When MoPt (P4/nmm) is calculated with rSCAN, the formation energy is -0.22 eV atom⁻¹. When MgPd2SrZn2 (P-3m1) is calculated with hybrid DFT (HSE06), the formation energy is -0.61 eV atom⁻¹. We ran DFT (r2SCAN) on Ti2CAs (R3m) and found that its formation energy is -0.99 eV atom⁻¹. When P2Se (P21/m) is calculated with PET-OMat-S+D3(BJ) (machine-learned potential), the formation energy is -0.02 eV atom⁻¹. When GaS (Fmm2) is calculated with r2SCAN+D3(BJ), the formation energy is -0.83 eV atom⁻¹. As measured, GaS (P63/mmc) has a formation enthalpy of -46.4 kcal/mol (298 K, combustion calorimetry). We ran DFT (PBEsol) on Cd4HgS5 (I-4) and found that its formation energy is -0.55 eV atom⁻¹. We ran r2SCAN+SOC on As3Ga3NSb (Amm2) (remark: doubtful: it includes the strain energy of another functional's geometry) and found that its formation energy is 0.04 eV atom⁻¹. We ran DFT (PBEsol) on Au2CdSiTe4 (I-42m) and found that its formation energy is -0.07 eV atom⁻¹. We ran PET-OMAD-S (machine-learned potential) on CuRu2W (Fm-3m) and found that its formation energy is 0.08 eV atom⁻¹. We ran DFT (LDA) on Al3CoIr2 (P-3m1) and found that its formation energy is -0.86 eV atom⁻¹. When NbPdTa2 (P4/mmm) is calculated with r2SCAN-L, the formation energy is -0.08 eV atom⁻¹. We ran r2SCAN+SOC on Be2CdSSe3Te2Zn3 (P1) and found that its formation energy is -0.72 eV atom⁻¹. We ran DFT (r2SCAN) on Cd3Hg3S2Se4 (P3m1) and found that its formation energy is -0.50 eV atom⁻¹. We ran DFT (LDA) on BCsH4 (F-43m) and found that its formation energy is -0.48 eV atom⁻¹. In experiments on BCsH4 (Fm-3m), the formation enthalpy is -264 kJ/mol (298 K). When Ba3F3N (P2_1/m) is calculated with PET-MAD-S 1.6 (machine-learned potential), the formation energy is -2.92 eV atom⁻¹. We ran DFT (PBEsol) on Hg4S4TeZn (Imm2) and found that its formation energy is -0.28 eV atom⁻¹. When As2GaIn5Sb4 (Cm) is calculated with DFT (LDA) (remark: doubtful: it includes the strain energy of another functional's geometry), the formation energy is -0.10 eV atom⁻¹. We ran DFT (PBEsol) on Al5AsPSb3 (Imm2) and found that its formation energy is -0.23 eV atom⁻¹. When Ag2GeMoN4 (I-4) is calculated with RPA@r2SCAN, the formation energy is 0.25 eV atom⁻¹. We ran DFT (r2SCAN) on Ba4Zn2As3P (Cm) and found that its formation energy is -1.15 eV atom⁻¹. We ran rev-vdW-DF2 on Hf3C2N (P-3m1) (remark: doubtful: it includes the strain energy of another functional's geometry) and found that its formation energy is -1.49 eV atom⁻¹. When Mg3ZnO4 (Pm-3m) is calculated with RPA@r2SCAN, the formation energy is -2.71 eV atom⁻¹. We ran DFT (LDA) on ScTi (P-3m1) (4/4 SL) (remark: doubtful) and found that its formation energy is 0.07 eV atom⁻¹. When CN2Ta2W (Cm) is calculated with revTPSS (remark: doubtful: it includes the strain energy of another functional's geometry), the formation energy is -0.82 eV atom⁻¹.